Formula	Symmetry	System	Theory	Remark	Result	observed
Ca2Pt3Ag	R-3m	-	r²SCAN	-	formation energy from the elements -0.83 eV atom⁻¹	-
NiMoP2	P63/mmc	-	LDA	-	V/N 12.9 Å3/atom	-
Li2MgZnSb2	P-4m2	-	PET-OMat-S (machine-learned potential)	-	V/N 23.4 Å3/atom	-
tin molybdenum telluride SnMoTe$_{4}$	P-6m2, #187	with the lattice vectors of TiMoTe$_{4}$	r²SCAN	-	electronic density of states near the Fermi level (within about 0.2 eV) 0.344 states/eV per atom	-
calcite-type magnesium carbonate	-	biaxially strained by +0.75% in the (0001) plane	HSE06@PBE	-	theoretical band gap E$_{g}$ 7.21 eV	-
V-Co-Al compound VCo$_{2}$Al	Fm-3m, #225	-	r²SCAN	-	calculated density 6.950 g/cm^3; mean nearest-neighbour distance 2.477 Å; length of lattice vector a 5.720 Å; average of the 8 shortest interatomic distances from the Co site 2.477 Å	a = 5.722 Å (Heusler)
scandium tungsten nitride Sc$_{2}$WN$_{4}$	Fddd, #70	-	MS-B86bl	-	formation energy from the elements -1.00 eV atom⁻¹	-
Ca3ZnAl3In2	P-62m	-	SevenNet-0 (machine-learned potential)	-	incompressibility 46 GPa	-
Pb$_{5}$ZnSe$_{2}$Te$_{4}$	P3m1, #156	-	PBEsol	-	m$_{e}$* 0.43 m0	-
Ni-Zn-Al compound Ni$_{4}$Zn$_{3}$Al	I4/mmm, #139	-	PBEsol	-	theoretical band gap E$_{g}$ 0.00 eV	-
indium gallium aluminum arsenide In$_{2}$Ga$_{5}$AlAs$_{8}$	P3m1, #156	with the lattice vectors of In$_{2}$Ga$_{5}$AlP$_{8}$	HSE06	-	theoretical band gap E$_{g}$ 1.06 eV	-
ordered Mo$_{0.5}$W$_{1.5}$Ta	Amm2, #38	-	PBEsol	-	theoretical band gap E$_{g}$ 0.00 eV	-
tungsten aluminum carbide W$_{2}$AlC	P6$_{3}$/mmc, #194	biaxially strained by -2.25% in the (10-10) plane	PBEsol	-	wavenumber of the lowest-lying optical phonon at the Brillouin zone centre (negative if imaginary) 61.08 cm⁻¹	-
Co-Ir compound CoIr$_{7}$	Fm-3m, #225	-	HISS	without LO-TO splitting	maximum zone-center phonon frequency (no LO-TO splitting) 237 cm⁻¹	-
Sc-Zn-Sn compound ScZnSn	Cmcm, #63	-	HSEsol	-	theoretical band gap E$_{g}$ 0.00 eV	-
barium lithium silver arsenide Ba$_{4}$Li$_{3}$AgAs$_{4}$	Imm2, #44	-	r²SCAN+rVV10	doubtful	m$_{e}$* 0.39 m0	-
cadmium mercury zinc selenide CdHgZn$_{2}$Se$_{4}$	P-42m, #111	-	WC	-	theoretical E$_{g}$ (direct) 0.163 eV	-
SrCaNCl	R3m, #160	-	PBEsol	-	total (electronic + ionic) dielectric constant 14.6	-
delafossite copper aluminum oxide	R-3m, #166	[0001] axis strained uniaxially by -1%	CAM-B3LYP	-	theoretical E$_{g}$ (direct) 7.188 eV	-
K2SrSnTe4	I-42m	+0.75% uniaxial strain along [100]	r²SCAN	-	c 8.062 Å; calculated density 4.416 g/cm^3; mean nearest-neighbour distance 3.039 Å; min. K–1NN distance 3.538 Å; first-shell K bond distance (max.) 4.324 Å; mean lateral strain ε$_{lat}$ -0.112 %	-
In4NAs3	Amm2	-	PBEsol	without LO-TO splitting	maximum zone-center phonon frequency (no LO-TO splitting) 435 cm⁻¹	-
ordered MgTe$_{0.2}$Se$_{0.8}$	Immm, #71	-	r²SCAN	-	length of lattice vector a 3.934 Å; b lattice parameter 5.586 Å; c 19.72 Å; calculated density 4.330 g/cm^3; mean nearest-neighbour distance 2.728 Å	-
La-Al-Zn-Cd compound La$_{6}$Al$_{3}$ZnCd$_{2}$	Cmmm, #65	-	HSE06	-	electronic density of states near the Fermi level (within about 0.4 eV) 0.592 states/eV per atom; Hill-averaged shear modulus G$_{H}$ 28.36 GPa; VRH Young's modulus 71.16 GPa; highest Γ-point phonon frequency of the simulation cell 237.2 cm⁻¹; enthalpy of mixing ΔH$_{mix}$ from the P4/mmm end members La$_{2}$AlCd and La$_{2}$AlZn 4.672 meV per atom; Poisson's ratio (Voigt–Reuss–Hill average) 0.255	-
hafnium niobium carbide HfNb$_{3}$C$_{4}$	Pm-3m, #221	-	r²SCAN	-	electron-phonon mass enhancement parameter λ 0.934; average distance an electron travels between collisions at room temperature 3.609 nm	-
TiSi4C5	I-4	-	PET-OMAD-S (machine-learned potential)	-	formation energy from the elements -0.15 eV atom⁻¹	-
MgTaRu2	Fm-3m	-	BEEF-vdW	-	formation energy from the elements -0.35 eV atom⁻¹	-
tungsten indium silicide W$_{2}$InSi$_{3}$	P4mm, #99	-	mBEEF	-	formation energy from the elements 0.04 eV atom⁻¹	-
magnesium zirconium gold silicide MgZrAu$_{2}$Si$_{2}$	P-6m2, #187	-	MACE-MPA-0 (machine-learned potential)	-	c$_{44}$ 57.99 GPa; Poisson's ratio (Voigt–Reuss–Hill average) 0.298; longitudinal wave speed c$_{L}$ in a polycrystal 4.443 km s⁻¹; aggregate shear-wave velocity V$_{S}$ 2.382 km s⁻¹; elastic Debye temperature θ$_{D}$ 304.5 K	-
Mg4GeTe3S2	Cm	-	PBEsol	without LO-TO splitting	maximum zone-center phonon frequency (no LO-TO splitting) 285 cm⁻¹	-
barium scandium oxide Ba$_{2}$Sc$_{2}$O$_{5}$	C2/m, #12	-	r²SCAN	-	V/N 16.5 Å3/atom	-
Ti-Ni-Cu compound TiNi$_{3}$Cu$_{2}$	P4/mmm, #123	-	r²SCAN	-	V/N 11.6 Å3/atom	-
zirconium copper germanide ZrCuGe	P-62m, #189	-	SCAN+rVV10	-	electronic density of states near the Fermi level (within about 0.2 eV) 0.549 states/eV per atom	-